First-principles data

Calculations on Ge2NbO6 in P21/c, #14 with r²SCAN yield an average volume per atom of 10.0 Å^3/atom. With LDA against the same mixture relaxed again, we obtain for Ta30Ir7Cu3 intermetallic in Pmmm, #47 (compare: mixture) a LDA energy relative to the mixture of competing phases of 27 meV per atom. Calculations on strontium titanium vanadium nitride (Sr3Ti2VN6) in Pmmn, #59 (double counting: fixed, bands: pbesol, kelvin: 600) with PBEsol+DMFT at 600 K with a fixed double counting yield a magnetic-ion PDOS normalized to the total DOS at the poorer DMFT gap edge (0 when the gap is absent or determined by a wide band) of 0.00 %. In experiments on Ge (Fd-3m), the surface energy is 1.06 J/m² ({111} implied). With r²SCAN, we obtain for the 4H-Ge (11-24) surface a surface energy of 1.13 J m⁻². With r²SCAN, we obtain for aluminum ruthenium oxide (Al2RuO5) in Pnna, #52 an average volume per atom of 9.4 Å^3/atom. Calculations on hafnium oxide (Hf3O5) in C2, #5 with r²SCAN yield an average volume per atom of 12.3 Å^3/atom. Calculations on cobalt ruthenium sulfide (CoRuS4) in P21/c, #14 with r²SCAN yield a maximum local moment m_max of 1.15 μB, a μ_0M of 0.13 T, a magnitude of the spin polarization at the Fermi level of 100 % and an energy gain of the FM state over the most stable alternative spin configuration of 26 meV per magnetic atom. With r²SCAN+rVV10, we obtain for iron palladium antimonide (FePdSb2) in P-3m1, #164 a bulk modulus B_0 of 97 GPa. With r²SCAN, we obtain for the (111) surface of titanium vanadium oxide (Ti6VO12) in P1, #1 a WF of 4.06 eV. Calculations on the (110) surface of potassium copper phosphide (K2CuP) in Cmcm, #63 with r²SCAN+rVV10 yield a surface energy of 0.50 J m⁻². Calculations on TiTaBi2 intermetallic in C2/m, #12 with r²SCAN+rVV10 yield a formation enthalpy of -0.04 eV/atom. With r²SCAN, we obtain for the (11-23) surface of titanium nitride (Ti3N2) in R-3c, #167 a WF of 3.92 eV. With GGA-PBEsol, we obtain for barium nickel nitride (BaNiN) in P42/mmc, #131 a formation enthalpy of -0.52 eV/atom. Calculations on CuAl intermetallic in C2/m, #12 with r²SCAN yield an average volume per atom of 13.2 Å^3/atom. With r²SCAN, we obtain for Zr2GeO6 in P-1 a calculated minimum vertical gap between the valence and conduction bands of 4.59 eV. With r²SCAN, we obtain for niobium palladium carbide (Nb3Pd4C3) in P4/nmm, #129 a formation enthalpy of -0.36 eV/atom. Calculations on LuSAG (Lu3Sc2Al3O12) with G0W0@r²SCAN (with r²SCAN's spin-orbit coupling added) yield a calculated E_g^dir (G0W0+SOC) of 7.24 eV and a calculated energy difference between the lowest direct and fundamental quasiparticle gaps (G₀W₀ including spin–orbit coupling) of 0.13 eV. Calculations on lanthanum yttrium phosphide (LaY2P3) in P63/mmc, #194 with r²SCAN+rVV10 yield an average volume per atom of 24.2 Å^3/atom. Calculations on niobium nitride (Nb5N4) in P31m, #157 with r²SCAN yield an average volume per atom of 11.6 Å^3/atom. Calculations on MgRu2O6 in P42/mnm with r²SCAN yield an energy lowering from the most stable collinear to a spiral spin structure of 0.0 meV per magnetic atom, a relative reduction in the energy cost of a spin twist due to competing magnetic couplings of 40 %, a deviation from collinearity of the nearest mutually rotated spins in the spin spiral of 0.00 deg and a spin-spiral twist rate q of 0 ° per nm. Calculations on CdBr2Cl3 in P1, #1 with r²SCAN+rVV10 yield a D_calc of 3.75 g/cm^3, a decomposition energy (negative if stable) of 39 meV per atom and a cohesive energy of 2.09 eV/atom. With r²SCAN+DMFT at 600 K with J = 0.5 eV and a fixed double counting, paramagnetic, we obtain for V3PdSb4 in Cmcm (j: 0.5, double counting: fixed, bands: r2scan, kelvin: 600) a band gap of the paramagnetic state from DMFT of 0.0 eV, a largest screened local moment along one axis from paramagnetic DMFT of 0.94 μB and a largest equal-time local moment ⟨m_z²⟩^(1/2) from dynamical mean-field theory (DMFT) of 2.03 μB. With r²SCAN, we obtain for YRuSiO6 in P-31c, #163 a maximum local moment m_max of 1.55 μB, a μ_0M of 0.00 T and an energy gain of the FM state over the most stable alternative spin configuration of -25 meV per magnetic atom. With r²SCAN, we obtain for SrRhAl in P-62m a D_calc of 5.76 g/cm^3, a decomposition energy (negative if stable) of 299 meV per atom, a cohesive energy of 4.09 eV/atom and a N(E_F) of 0.37 per eV per atom.